{"formula": "IrPdSi2(010) surface", "sg": "Pmc2_1", "case": "6.1 Å thick", "xc": "DFT-PBEsol", "work function [eV]": 4.37}
{"formula": "Pt2NiCu3", "sg": "C2/m", "case": "(100) surface, 11.7 Å film", "xc": "DFT-r2SCAN", "mean distance to the nearest neighbour [Å]": 2.522, "distance between the film's outermost nuclei [Å]": 10.30, "shortest distance between two atoms [Å]": 2.487}
{"formula": "MgCu9In2", "sg": "C2/m", "case": "neutral indium on the copper site (In_Cu) (site 3 of 3), 36-atom supercell, referenced to the pure elements", "xc": "BEEF-vdW", "remark": "doubtful: it includes the strain energy of another functional's geometry", "defect formation energy [eV]": 1.01}
{"formula": "Co2NiAg", "sg": "P4/mmm", "case": "nickel-site aluminum (Al_Ni), on 1 of 8 sublattice sites", "xc": "DFT-r2SCAN", "lattice constant a [Å]": 3.605, "lattice constant c [Å]": 3.878, "mean distance from the doped site to its 12 nearest neighbours [Å]": 2.630, "change in volume per atom [%]": 0.712}
{"formula": "CaTa2O6", "sg": "C2/m", "case": "neutral missing tantalum atom (V_Ta), 36-atom supercell, referenced to the pure elements", "xc": "AM05", "remark": "doubtful: it includes the strain energy of another functional's geometry", "defect formation energy [eV]": 13.46}
{"formula": "InGaO3 II", "case": "indium-site nickel (Ni_In), on 1 of 6 sublattice sites", "xc": "DFT-HSE06", "net spin moment of the cell [μB]": 1, "largest spin moment on one atom [μB]": 1.006}
{"formula": "W3MoGe4Si4", "sg": "P4mm", "case": "neutral missing molybdenum atom (V_Mo), 48-atom host supercell", "xc": "DFT-r2SCAN", "mean outward shift of the defect site's first shell of neighbours [Å]": -0.042, "largest shift of a host atom [Å]": 0.083}
{"formula": "Ca3Pt3Cu", "sg": "Cmcm", "case": "copper-site zinc (Zn_Cu), on 1 of 6 sublattice sites", "xc": "DFT-HSE06", "remark": "doubtful: it includes the strain energy of another functional's geometry", "substitution energy [eV]": -0.70}
{"formula": "BaPtSi3", "sg": "I4mm", "case": "platinum-site palladium (Pd_Pt), on 1 of 5 sublattice sites", "xc": "AM05", "remark": "doubtful: it includes the strain energy of another functional's geometry", "substitution energy [eV]": 0.59}
{"formula": "HfZrS4", "sg": "C2/c", "case": "isolated sheet, 1 ML", "xc": "rVV10", "cleavage energy [J/m²]": 0.37}
{"formula": "HfPt2Pb", "sg": "P4/mmm", "xc": "DFT-HSE06", "density of states within about 0.4 eV of the Fermi level [states/eV per atom]": 0.483}
{"formula": "Nb4B2SnS", "sg": "P-6m2", "case": "neutral boron on the sulfur site (B_S), 32-atom host supercell", "xc": "DFT-r2SCAN", "mean outward shift of the defect site's first shell of neighbours [Å]": -0.105, "largest shift of a host atom [Å]": 0.108}